crystal  symmetry  case  method  remark  surface formation energy [J m⁻²]
IrPd₂Sn₄(10-11) surface  R-3m  film 10.8 angstroms in thickness  DFT (PBEsol)  -  0.99
MgZrPd₂(110) surface  P4/mmm  film 4.5 angstroms in thickness  HSEsol  doubtful: it includes the strain energy of another functional's geometry  1.33
Ca₃Pd₂Au(110) surface  P4/mmm  film 4.9 angstroms in thickness  HSE12  doubtful: it includes the strain energy of another functional's geometry  0.63
Mg₃Hf₂TaN₆(100) surface  C2/m  film 6.6 angstroms in thickness  PET-MAD-S 1.6 (machine-learned potential)  -  1.36
Ni₃Te₂Se₄(110) surface  C2/m  film 14.4 angstroms in thickness  DFT (PBEsol)  -  0.86
Ru₃Co₂(10-10) surface  P-3m1  film 6.8 angstroms in thickness  DFT (PBEsol)  -  2.96
VNbO₄(001) surface  C2/m  film 6.2 angstroms in thickness  DFT (PBEsol)  -  0.81
LaNiRhSn₂(100) surface  P4/nmm  film 8.8 angstroms in thickness  r2SCAN meta-GGA  -  1.16
SrHgSn(11-20) surface  P6₃mc  film 4.9 angstroms in thickness  r2SCAN meta-GGA  -  0.73
perovskite CaNbO₃(001) surface  -  film 8.2 angstroms in thickness  mBEEF  doubtful: it includes the strain energy of another functional's geometry  1.20
NdIrSi₃(100) surface  I4mm  film 4.2 angstroms in thickness  DFT (PBEsol)  -  1.56
ThRuSi₃(100) surface  I4mm  film 4.2 angstroms in thickness  PET-OMat-S (machine-learned potential)  -  1.45
ordered Ga₀.₆Al₀.₄P₀.₂As₀.₈(010) surface  Cm  film 4.0 angstroms in thickness  DFT-LDA  doubtful: it includes the strain energy of another functional's geometry  0.72
ScSbSe(110) surface  P4/nmm  film 10.7 angstroms in thickness  DFT-LDA  doubtful: it includes the strain energy of another functional's geometry  0.60
Sc₆In₂O(111) surface  Fm-3m  film 20.5 angstroms in thickness  r2SCAN meta-GGA  -  1.30
SrCaMgAsSb(100) surface  Cmc2₁  film 4.5 angstroms in thickness  BLYP  doubtful: it includes the strain energy of another functional's geometry  0.62
HfPtPd₂(100) surface  I4/mmm  film 4.0 angstroms in thickness  rev-vdW-DF2  doubtful: it includes the strain energy of another functional's geometry  2.20
HfCrN(100) surface  P4/nmm  film 9.3 angstroms in thickness  SevenNet-0 (machine-learned potential)  -  2.11
hexagonal perovskite CsVCl₃(11-20) surface  -  film 7.2 angstroms in thickness  DFT (PBEsol)  not the ground state  0.17
GdFeO3-type BiMnO₃(100) surface  -  film 5.6 angstroms in thickness  r2SCAN meta-GGA  -  0.64
La₃BiSe₂(10-10) surface  P-3m1  film 15.2 angstroms in thickness  SCAN+rVV10  doubtful: it includes the strain energy of another functional's geometry  1.10
Ru₅PdGa₆(001) surface  Immm  film 19.1 angstroms in thickness  PET-OMat-S (machine-learned potential)  -  1.56
TiRuSi  Pnma  (100) surface, 12.1 Å film  r2SCAN meta-GGA  -  2.73
MnFe₃Co₂(100) surface  Cmmm  film 7.9 angstroms in thickness  MEAM (force field)  -  2.23